First-principles data

Task: estimate the r2SCAN result for NaLaRh2O6 (Pmn21, no. 31).
Answer: largest local moment 0.49 Bohr magnetons, J_s 0.20 T, absolute value of the spin polarization at E_F 100 % and energy of the lowest non-ferromagnetic order relative to the ferromagnetic state 28 meV per magnetic atom

Task: estimate the PBEsol result for ThIrPd2 (P4/mmm).
Answer: D_calc 14.98 g/cm3, signed distance to the hull of all other phases (positive above) 27 meV/atom and Fermi-level density of states 0.56 per eV per atom